Computed values

compound	case	theory	remark	alloy formation energy referenced to the corresponding Hf₄S₃Se₅ and Hf₄S₃Te₅ sheets [meV per atom]
ordered HfS₀.₇₅Te₀.₇₅Se₀.₅	nanosheet	DFT (PBEsol)	doubtful: it includes the strain energy of another functional's geometry	1.054